Calculated properties

m-zirconia, yttrium substituting for zirconium, charge +1, spin 1, about C1 symmetry, nucleus: Zr with 7 O at 2.09 to 2.17 Å, 2.17 Å from the atom with the most spin by PBEsol on HSE06 geometries (remark: a lower, rearranged state exists; the isotropic part lacks core polarization) -> ⁹¹Zr dipolar hyperfine term T (A∥ = a<sub>iso</sub> + 2T) 0.19 MHz
amorphous In-Ga oxide (In:Ga = 1:1), O atom (bonded to 3 In and 1 Ga; to 3 In without the defect; 2.28 Å from the defect) at interstitial H (charge -1; as a hydroxyl; nearest metals In at 2.5 Å, In at 2.5 Å, In at 2.6 Å, In at 2.8 Å and Ga at 3.0 Å) by LAK on r²SCAN geometries (remark: such values missed their lab check; a learned potential made the glass; metals trap two of the electrons, and in HSE06 such forms are almost never as stable as charge +1; includes a lasting rearrangement of the glass) -> nuclear quadrupole coupling constant C_Q of ¹⁷O -3.38 MHz